Relaxed structures from a DFT study of C on Si's site next to a vacancy of Si in SiGe (F-43m); an ordered alloy

They can include metastable forms, forms that only their symmetry keeps from distorting, and reference structures, such as a clean host or a free molecule. Many lattices were held, and may come from another functional. Learned potentials proposed many of the starting structures, and made any amorphous part.

A supercell with the defect (1 C, 32 Ge and 30 Si atoms, charge -1, net moment 1 μB), relaxed in r2SCAN:
63
Lattice="-0.0001 0 -11.0936 11.0935 0 0.0001 0 -11.0935 0" pbc="T T T"
Ge 2.792 -8.305 -11.075
Ge 8.305 -2.792 -11.075
Si 1.396 -9.753 -9.766
Si 4.23 -6.855 -9.802
Si 6.855 -4.229 -9.803
Si 1.405 -4.12 -9.808
Si 4.122 -1.41 -9.814
Si 9.754 -1.396 -9.765
Si 6.932 -9.69 -9.704
Si 9.688 -6.934 -9.702
Ge 2.803 -5.53 -8.379
Ge 5.529 -2.803 -8.379
Ge 8.334 -0.001 -8.35
Ge 0.001 -8.335 -8.349
Ge 5.522 -8.287 -8.347
Ge 8.286 -5.523 -8.346
Ge 0.008 -2.767 -8.329
Ge 2.767 -0.011 -8.333
Si 4.177 -9.703 -6.936
Si 9.706 -9.706 -6.943
Si 1.399 -6.921 -6.944
Si 6.925 -6.926 -6.944
Si 4.157 -4.158 -6.941
Si 9.704 -4.177 -6.937
Si 1.407 -1.406 -6.922
Si 6.921 -1.398 -6.944
Ge 0 -11.092 -5.555
Ge 8.312 -8.313 -5.556
Ge 2.777 -8.324 -5.505
Ge 0.027 -5.505 -5.515
Ge 5.545 -5.543 -5.533
Ge 2.792 -2.791 -5.512
Ge 8.327 -2.776 -5.509
Ge 5.504 -0.026 -5.515
Si 6.918 -9.712 -4.17
Si 9.713 -6.918 -4.17
Si 1.386 -9.751 -4.115
Si 4.159 -6.888 -4.096
Si 6.896 -4.156 -4.102
Si 1.444 -4.137 -4.05
Si 4.139 -1.444 -4.05
Si 9.753 -1.384 -4.117
Ge 8.316 -11.09 -2.787
Ge 5.535 -8.338 -2.761
Ge 11.092 -8.314 -2.786
Ge 8.339 -5.535 -2.762
Ge 2.868 -5.444 -2.603
Ge 5.455 -2.868 -2.613
Ge 0.163 -2.609 -2.619
Ge 2.61 -0.164 -2.619
Si 4.102 -9.753 -1.379
Si 9.74 -9.738 -1.387
Si 1.403 -6.925 -1.382
Si 9.754 -4.103 -1.379
C 1.352 -1.353 -1.409
Si 6.929 -1.401 -1.385
Si 6.905 -6.904 -1.344
Ge 5.355 -5.356 -0.289
Ge 2.573 -2.583 -0.288
Ge 0.139 -0.139 -0.171
Ge 5.559 -11.081 -0.003
Ge 8.332 -8.333 -0.012
Ge 11.078 -5.56 0.001

A supercell with the defect (1 C, 32 Ge and 30 Si atoms, charge -1, net moment 1 μB), relaxed in HSE06:
63
Lattice="-0.0001 0 -11.0936 11.0935 0 0.0001 0 -11.0935 0" pbc="T T T"
Ge 2.795 -8.307 -11.074
Ge 8.307 -2.795 -11.075
Si 1.396 -9.755 -9.769
Si 4.235 -6.858 -9.803
Si 6.859 -4.235 -9.803
Si 1.405 -4.124 -9.811
Si 4.125 -1.411 -9.816
Si 9.755 -1.396 -9.769
Si 6.933 -9.691 -9.702
Si 9.69 -6.934 -9.701
Ge 2.807 -5.534 -8.382
Ge 5.534 -2.807 -8.382
Ge 0.004 -8.337 -8.349
Ge 5.526 -8.289 -8.343
Ge 8.288 -5.527 -8.342
Ge 0.009 -2.768 -8.332
Ge 2.769 -0.012 -8.335
Ge 8.336 -0.004 -8.35
Si 4.175 -9.702 -6.936
Si 9.705 -9.705 -6.945
Si 1.399 -6.92 -6.945
Si 6.926 -6.927 -6.94
Si 4.157 -4.158 -6.943
Si 9.702 -4.175 -6.936
Si 1.404 -1.403 -6.926
Si 6.92 -1.398 -6.945
Ge -0.001 -11.091 -5.555
Ge 8.315 -8.315 -5.553
Ge 2.778 -8.321 -5.501
Ge 0.026 -5.504 -5.515
Ge 5.545 -5.543 -5.532
Ge 2.789 -2.789 -5.517
Ge 8.324 -2.777 -5.505
Ge 5.503 -0.026 -5.514
Si 6.917 -9.712 -4.17
Si 9.713 -6.917 -4.171
Si 1.384 -9.751 -4.115
Si 4.16 -6.883 -4.091
Si 6.891 -4.157 -4.098
Si 1.44 -4.13 -4.054
Si 4.132 -1.44 -4.054
Si 9.752 -1.382 -4.116
Ge 8.315 -11.092 -2.785
Ge 0 -8.313 -2.785
Ge 5.537 -8.338 -2.76
Ge 8.34 -5.537 -2.761
Ge 2.865 -5.434 -2.6
Ge 5.446 -2.865 -2.609
Ge 0.166 -2.602 -2.616
Ge 2.603 -0.167 -2.616
Si 4.1 -9.754 -1.382
Si 9.743 -9.741 -1.388
Si 1.404 -6.924 -1.379
Si 9.755 -4.101 -1.382
C 1.35 -1.35 -1.413
Si 6.928 -1.402 -1.381
Si 6.91 -6.909 -1.343
Ge 5.357 -5.357 -0.295
Ge 2.562 -2.571 -0.288
Ge 0.146 -0.146 -0.176
Ge 5.56 -11.079 -0.004
Ge 8.336 -8.336 -0.009
Ge 11.077 -5.56 -0.001

A supercell with the defect (1 C, 32 Ge and 30 Si atoms, charge -1, net moment 1 μB), relaxed in PBEsol:
63
Lattice="-0.0001 0 -11.0936 11.0935 0 0.0001 0 -11.0935 0" pbc="T T T"
Ge 2.792 -8.304 -11.077
Ge 8.303 -2.791 -11.079
Si 1.396 -9.758 -9.769
Si 4.234 -6.837 -9.825
Si 6.837 -4.233 -9.827
Si 1.406 -4.119 -9.81
Si 4.122 -1.411 -9.816
Si 9.758 -1.396 -9.769
Si 6.93 -9.685 -9.704
Si 9.683 -6.932 -9.702
Ge -0.001 -8.335 -8.355
Ge 5.514 -8.277 -8.355
Ge 2.805 -5.531 -8.383
Ge 8.275 -5.516 -8.355
Ge 5.53 -2.805 -8.384
Ge 8.334 0 -8.356
Ge 0.008 -2.765 -8.326
Ge 2.766 -0.011 -8.33
Si 4.183 -9.702 -6.936
Si 9.708 -9.708 -6.944
Si 1.398 -6.922 -6.945
Si 6.924 -6.925 -6.947
Si 4.157 -4.157 -6.939
Si 9.702 -4.181 -6.938
Si 1.416 -1.414 -6.914
Si 6.923 -1.397 -6.945
Ge 8.312 -8.312 -5.56
Ge 0.003 0.001 -5.555
Ge 2.777 -8.323 -5.503
Ge 0.034 -5.5 -5.51
Ge 5.546 -5.543 -5.531
Ge 2.798 -2.795 -5.498
Ge 8.328 -2.775 -5.508
Ge 5.498 -0.034 -5.508
Si 6.92 -9.714 -4.173
Si 9.716 -6.919 -4.173
Si 1.395 -9.759 -4.11
Si 4.154 -6.88 -4.089
Si 6.89 -4.147 -4.097
Si 9.761 -1.39 -4.113
Si 1.463 -4.153 -4.03
Si 4.159 -1.466 -4.026
Ge 0.001 -8.314 -2.788
Ge 5.533 -8.338 -2.765
Ge 8.338 -5.531 -2.767
Ge 8.317 0.001 -2.789
Ge 5.414 -2.934 -2.55
Ge 0.179 -2.61 -2.614
Ge 2.613 -0.181 -2.613
Ge 2.923 -5.408 -2.548
Si 4.098 -9.756 -1.382
Si 9.741 -9.738 -1.381
Si 1.411 -6.918 -1.387
Si 9.757 -4.099 -1.382
C 1.357 -1.357 -1.411
Si 6.921 -1.41 -1.394
Si 6.885 -6.883 -1.347
Ge 5.293 -5.295 -0.358
Ge 2.577 -2.587 -0.295
Ge 0.151 -0.152 -0.181
Ge 5.562 -11.08 -0.007
Ge 8.321 -8.322 -0.018
Ge 11.077 -5.562 -0.002

A supercell with the defect (1 C, 32 Ge and 30 Si atoms, charge -1, net moment 1 μB), relaxed in RPBE:
63
Lattice="-0.0001 0 -11.0936 11.0935 0 0.0001 0 -11.0935 0" pbc="T T T"
Ge 2.792 -8.304 -11.077
Ge 8.303 -2.791 -11.08
Si 1.396 -9.758 -9.767
Si 4.236 -6.838 -9.823
Si 6.837 -4.234 -9.825
Si 1.414 -4.118 -9.814
Si 4.121 -1.421 -9.822
Si 9.757 -1.396 -9.767
Si 6.931 -9.687 -9.702
Si 9.685 -6.933 -9.7
Ge 0.002 -8.336 -8.353
Ge 5.516 -8.278 -8.353
Ge 2.804 -5.532 -8.385
Ge 8.275 -5.517 -8.353
Ge 5.531 -2.804 -8.385
Ge 8.335 -0.002 -8.354
Ge 0.011 -2.768 -8.329
Ge 2.769 -0.016 -8.334
Si 4.18 -9.701 -6.934
Si 9.708 -9.708 -6.944
Si 1.4 -6.922 -6.945
Si 6.923 -6.924 -6.943
Si 4.156 -4.157 -6.941
Si 9.702 -4.179 -6.936
Si 1.414 -1.412 -6.917
Si 6.922 -1.398 -6.946
Ge 0.003 -11.092 -5.556
Ge 8.312 -8.312 -5.559
Ge 2.777 -8.317 -5.499
Ge 0.035 -5.502 -5.51
Ge 5.544 -5.541 -5.529
Ge 2.796 -2.794 -5.501
Ge 8.322 -2.775 -5.505
Ge 5.5 -0.036 -5.509
Si 6.919 -9.713 -4.172
Si 9.715 -6.918 -4.172
Si 1.395 -9.755 -4.112
Si 4.151 -6.871 -4.08
Si 6.883 -4.145 -4.09
Si 9.758 -1.389 -4.116
Si 1.462 -4.154 -4.031
Si 4.158 -1.464 -4.029
Ge 0.003 -8.311 -2.787
Ge 5.534 -8.334 -2.763
Ge 8.335 -5.532 -2.766
Ge 8.315 0 -2.788
Ge 0.171 -2.614 -2.623
Ge 2.617 -0.174 -2.621
Ge 2.927 -5.39 -2.532
Ge 5.4 -2.934 -2.54
Si 4.101 -9.754 -1.384
Si 9.741 -9.738 -1.38
Si 1.413 -6.914 -1.386
Si 9.755 -4.102 -1.384
C 1.36 -1.361 -1.415
Si 6.919 -1.411 -1.393
Si 6.886 -6.883 -1.343
Ge 5.292 -5.294 -0.356
Ge 2.604 -2.616 -0.324
Ge 0.149 -0.15 -0.175
Ge 5.561 -11.082 -0.005
Ge 8.322 -8.323 -0.016
Ge 11.078 -5.561 0
